First-principles data

r2SCAN meta-GGA run on amorphous InGaZnO4 of low density (4.75 g/cm³), In atom (neighbours O at 2.07, 2.08, 2.11, 2.12 and 2.22 Å; nearest metal Zn at 3.12 Å; 2.6 Å from the defect) at interstitial H (charge 0; as H on metal; nearest metals In at 2.3 Å, In at 2.5 Å, In at 2.6 Å, Ga at 2.7 Å and In at 2.8 Å) (remark: a learned potential made the glass; the structure isn't a minimum in HSE06; this form is never the stable one in HSE06) finished: spin-up minus spin-down s-electron count in the atomic PAW sphere = -0.004 electrons, spin-up minus spin-down p occupancy of the atom's PAW sphere = -0.004 electrons, local d spin magnetization in the PAW sphere = 0.000 electrons
LAK on r2SCAN geometries run on amorphous form of Ga2O3, Ga atom (neighbours O at 1.85, 1.87, 1.93 and 1.95 Å; H at 1.77 Å; nearest metal Ga at 3.02 Å; 1.77 Å from the defect) at interstitial H (charge 0; as H on metal; nearest metals Ga at 1.8 Å, Ga at 1.9 Å, Ga at 2.4 Å, Ga at 2.9 Å and Ga at 3.0 Å) (remark: a learned potential made the glass; the structure isn't a minimum in HSE06; this form is never the stable one in HSE06) finished: spin-up minus spin-down s-electron count in the atomic PAW sphere = 0.009 electrons, spin-up minus spin-down p occupancy of the atom's PAW sphere = 0.025 electrons, local d spin magnetization in the PAW sphere = 0.029 electrons
HSE06 on r2SCAN geometries run on In-Zn-O in the amorphous phase (In:Zn at. ratio 1:5), O atom (neighbours Zn at 1.92 Å (which has 4 O), Zn at 1.99 Å (4 O), Zn at 2.01 Å (4 O), In at 2.21 Å (5 O); 2.47 Å from the defect) at interstitial H (charge 0; as H on metal; nearest metals Zn at 1.7 Å, Zn at 1.8 Å, Zn at 2.9 Å, Zn at 3.2 Å and Zn at 3.2 Å) (remark: a learned potential made the glass; this form is never the stable one in HSE06) finished: spin-up minus spin-down s-electron count in the atomic PAW sphere = 0.004 electrons, spin-up minus spin-down p occupancy of the atom's PAW sphere = 0.087 electrons
LAK on r2SCAN geometries run on amorphous Ga-Zn oxide (Ga:Zn = 1:1), O atom (neighbours Zn at 1.94 Å (which has 3 O), Ga at 1.95 Å (5 O), Zn at 2.01 Å (4 O), Zn at 2.14 Å (3 O); 1.97 Å from the defect) at an O vacancy holding one H (charge 0; as H on metal; the missing O was bonded to 1 Ga and 3 Zn; nearest metals Zn at 1.7 Å, Zn at 2.0 Å, Ga at 2.2 Å, Zn at 2.3 Å and Ga at 3.3 Å) (remark: a learned potential made the glass; this form is never the stable one in HSE06) finished: spin-up minus spin-down s-electron count in the atomic PAW sphere = 0.009 electrons, spin-up minus spin-down p occupancy of the atom's PAW sphere = 0.076 electrons
LAK on r2SCAN geometries run on amorphous In-Ga-Zn oxide (In:Ga:Zn = 5:1:3), O atom (neighbours In at 2.10 Å (which has 4 O), In at 2.10 Å (5 O), Zn at 2.12 Å (4 O), In at 2.18 Å (5 O); 2.77 Å from the defect) at an O vacancy (charge +1; the missing O was bonded to 4 In; nearest metals In at 1.9 Å, In at 2.1 Å, In at 2.1 Å, In at 2.5 Å and Zn at 3.2 Å) (remark: a learned potential made the glass; the structure isn't a minimum in HSE06; it may ionize in a larger cell; this form is never the stable one in HSE06) finished: spin-up minus spin-down s-electron count in the atomic PAW sphere = 0.007 electrons, spin-up minus spin-down p occupancy of the atom's PAW sphere = 0.051 electrons